First-principles data

CsCuBr3 (I4/mmm), neutral Cu vacancy (4-fold site), 30-atom cell, from the pure elements by MACE-MPA-0+D3(BJ) (machine-learned potential) → formation energy 1.2 eV
RhLaSr₂ (No. 8), neutral rhodium self-interstitial (Rhᵢ), 36-atom cell, μi = μi(pure element) by r2SCAN meta-GGA → formation energy -1.2 eV
Rh₂La₃C₂N₃ (No. 139), neutral lanthanum vacancy (V_La) (6-fold site), 50-atom cell, μi = μi(pure element) by HSE06 hybrid DFT (remark: doubtful: it includes the strain energy of another functional's geometry) → formation energy 3.9 eV
RbCsTe (No. 129), neutral antisite rubidium on the cesium sublattice (Rb_Cs), 24-atom cell, μi = μi(pure element) by DFT-LDA (remark: doubtful: it includes the strain energy of another functional's geometry) → formation energy 0.2 eV
hP16-WB₃, neutral tungsten vacancy (V_W) (site 1 of 2), 48-atom simulation cell, B-rich chemical potentials by MACE-MPA-0 (machine-learned potential) → formation energy 1.7 eV
ordered Sn₀.₁₂₅Ge₀.₇₅Si₀.₁₂₅ (No. 38), neutral antisite silicon on the germanium sublattice (Si_Ge) (site 2 of 4), 32-atom cell, μi = μi(pure element) by HSE06 hybrid DFT (remark: doubtful: it includes the strain energy of another functional's geometry) → formation energy 0.0 eV
HfGa₂Cd₃O₈ (No. 8), neutral oxygen vacancy (V_O) (site 4 of 8), 28-atom cell, μi = μi(pure element) by GGA-PBEsol → formation energy 2.4 eV
ordered Cd₀.₅Hg₀.₅Se₀.₅Te₀.₅ (No. 156), neutral antisite cadmium on the mercury sublattice (Cd_Hg) (next to 4 Te), 48-atom cell, μi = μi(pure element) by HSE06 hybrid DFT (remark: doubtful: it includes the strain energy of another functional's geometry) → formation energy -0.7 eV
Zr₆HfN₇ (No. 12), neutral nitrogen vacancy (V_N) (site 2 of 4), 28-atom cell, μi = μi(pure element) by r2SCAN meta-GGA → formation energy 3.6 eV
Sc₆Ge₂PS₃ (No. 12), neutral antisite sulfur on the germanium sublattice (S_Ge), 36-atom cell, μi = μi(pure element) by PET-OMAD-S (machine-learned potential) → formation energy -2.7 eV
cubic perovskite Rh₃ScB, neutral rhodium self-interstitial (Rhᵢ), 35-atom cell, μi = μi(pure element) by HSE06 hybrid DFT (remark: doubtful: it includes the strain energy of another functional's geometry) → formation energy 3.5 eV
Ga₂Cd₃GeO₈ (No. 8), neutral antisite gallium on the cadmium sublattice (Ga_Cd) (site 1 of 3), 28-atom cell, μi = μi(pure element) by BEEF-vdW → formation energy -2.1 eV
SrRhGe2Si (I4mm), neutral Si-on-Ge antisite, 25-atom cell, from the pure elements by GGA-PBEsol → formation energy -0.1 eV
CoRu₂Cr (No. 123), neutral cobalt vacancy (V_Co), 32-atom cell, μi = μi(pure element) by SevenNet-0 (machine-learned potential) (remark: doubtful: it relaxed to a cell whose proportions differ from the given one's by over 8%) → formation energy 1.3 eV
Bi₂CoTi₄ (No. 15), neutral cobalt vacancy (V_Co), 28-atom cell, μi = μi(pure element) by HSE06 hybrid DFT (remark: doubtful: it includes the strain energy of another functional's geometry) → formation energy 2.4 eV
2H-WTe2 (P63/mmc), neutral W-on-Te antisite, 24-atom cell, Te-rich by optB88-vdW (remark: doubtful: it includes the strain energy of another functional's geometry) → formation energy 4.3 eV
NiLi₂O₆I (No. 146), neutral nickel vacancy (V_Ni), 40-atom cell, μi = μi(pure element) by r2SCAN meta-GGA → formation energy 4.8 eV
ordered Sn₀.₂Ge₀.₈ (No. 8), neutral germanium vacancy (V_Ge) (site 8 of 8), 30-atom simulation cell, Ge-rich chemical potentials by r2SCAN meta-GGA → formation energy 2.1 eV
Pb6Se5Te (C2/m), neutral Se vacancy (site 1 of 3), 36-atom cell, from the pure elements by LAK (remark: doubtful: it includes the strain energy of another functional's geometry) → formation energy 2.4 eV
Ag₃ZrSc₄ (No. 123), neutral zirconium vacancy (V_Zr), 32-atom cell, μi = μi(pure element) by PET-OMat-S (machine-learned potential) → formation energy 2.4 eV
Ca2YAgSe4 (P2/m), neutral Ag-on-Ca antisite (site 1 of 2), 32-atom cell, from the pure elements by r2SCAN meta-GGA → formation energy 4.9 eV
In₃As₂Sb (No. 164), neutral antisite antimony on the arsenic sublattice (Sb_As), 24-atom cell, μi = μi(pure element) by r2SCAN meta-GGA (remark: doubtful: it includes the strain energy of another functional's geometry) → formation energy 0.5 eV
Mn3Si (Fm-3m), neutral Si vacancy, 32-atom cell, Mn-rich by GGA-PBEsol (remark: doubtful: the cells may be in different spin or electronic states, so their differences needn't come from the stated change) → formation energy 2.5 eV
CdZnS2 (F-43m), neutral S interstitial, 32-atom cell, from the pure elements by HSE06 hybrid DFT → formation energy 1.8 eV
ZrLa₂O₅ (No. 63), neutral oxygen vacancy (V_O) (next to 3 La and 1 Zr), 32-atom cell, μi = μi(pure element) by HSE06 hybrid DFT (remark: doubtful: it includes the strain energy of another functional's geometry) → formation energy 6.6 eV
LaCr6S8 (R-3), neutral B interstitial, 30-atom cell, from the pure elements by PET-OMat-S (machine-learned potential) → formation energy 2.0 eV
Y₆Ge₃Se₂Te (No. 12), neutral selenium vacancy (V_Se), 36-atom cell, μi = μi(pure element) by r2SCAN meta-GGA → formation energy 5.0 eV
ReVMo₂Te₈ (No. 44), neutral tellurium vacancy (Vac_Te) (site 4 of 4), 24-atom cell, μi = μi(pure element) by rVV10 (remark: doubtful: the cell, or its vacuum, may be too small for this result) → formation energy 1.6 eV
Sn₂ScLa₉ (No. 123), neutral lanthanum vacancy (V_La) (site 1 of 4), 24-atom cell, μi = μi(pure element) by GGA-PBEsol → formation energy 1.4 eV
Al₂Co₉Nb (No. 123), neutral nitrogen interstitial defect (Nᵢ), 48-atom cell, μi = μi(pure element) by r2SCAN meta-GGA (remark: doubtful: it includes the strain energy of another functional's geometry) → formation energy -0.4 eV
Al₂FeBiO₆ (No. 146), neutral oxygen vacancy (V_O) (4-fold site), 40-atom cell, μi = μi(pure element) by GGA-PBEsol (remark: not the ground state) → formation energy 3.2 eV
La₂Mg₂Sb₂N (No. 139), neutral nitrogen vacancy (V_N), 35-atom cell, μi = μi(pure element) by PET-OMat-S (machine-learned potential) → formation energy 1.9 eV